Simulation summary

a shorted capacitor of polar (Pca21) Hf0.5Zr0.5O2 (001) between Ti-ended TiN(111) electrodes, 8 cation planes thick, ordered alloy, rock-salt TiN strained to fit the film, abrupt single-domain model, polarization counted from cubic fluorite, with Ta in place of the metal of the electrode's first plane at its top interface, polarized away from the top interface, planes counted from the interface that the polarization points away from | r²SCAN+rVV10 (remark: not checked against measurements; the film became distorted at an interface) | out-of-plane polar cation–anion displacement in cation layer 2 0.24 Å | out-of-plane polar cation–anion displacement in cation layer 3 0.26 Å | out-of-plane polar cation–anion displacement in cation layer 4 0.26 Å | out-of-plane polar cation–anion displacement in cation layer 5 0.26 Å | out-of-plane polar cation–anion displacement in cation layer 6 0.26 Å | out-of-plane polar cation–anion displacement in cation layer 7 0.17 Å